Computed values

At the r2SCAN+rVV10 level, monoclinic MnSbSe$_{4}$ (space group P2/m) shows a ρλ along the worst axis of 51.5 ×10⁻¹⁶ Ω m² and a spin polarization P of the electric current of -2 %.
At the DFT-r2SCAN level, tetragonal intermetallic Sr$_{2}$Au$_{5}$Ga$_{2}$ (space group P4/mmm) shows a ρλ along the worst axis of 19.6 ×10⁻¹⁶ Ω m².
At the DFT-r2SCAN level, rhombohedral gold tin arsenide Au$_{2}$SnAs (space group R$\bar{3}$m) shows a ρλ along the worst axis of 11.9 ×10⁻¹⁶ Ω m².
According to DFT-r2SCAN, LaMgAu4Ga2 (space group R-3m) has a ρλ along the worst axis of 26.7 ×10⁻¹⁶ Ω m².
At the DFT-r2SCAN level, tetragonal intermetallic Hf$_{3}$Rh$_{4}$Al (space group P4/mmm) shows a ρλ along the worst axis of 24.8 ×10⁻¹⁶ Ω m².
According to DFT-r2SCAN, tetragonal intermetallic HfPt$_{6}$Al (space group P4/mmm) has a ρλ along the worst axis of 18.3 ×10⁻¹⁶ Ω m².
At the DFT-r2SCAN level, hexagonal lutetium rhodium tin silicide Lu$_{3}$Rh$_{9}$Sn$_{3}$Si$_{2}$ (space group P$\bar{6}$2m) shows a ρλ along the worst axis of 88.5 ×10⁻¹⁶ Ω m².
At the DFT-r2SCAN level, hexagonal lanthanum cobalt silicide LaCo$_{2}$Si (space group P6$_{3}$/mmc) shows a ρλ along the worst axis of 14.1 ×10⁻¹⁶ Ω m² and a spin polarization P of the electric current of 22 %.